Simulation summary

EAM (force field) predicts that Ni$_3$Cu$_7$ intermetallic (C2/m) has a lowest optical phonon at the zone centre (negative if imaginary) of 95.65 cm⁻¹.
MACE-MPA-0 (machine-learned potential) predicts that CrCo$_2$Sn intermetallic (Fm-3m) has a formation energy of 0.05 eV/atom.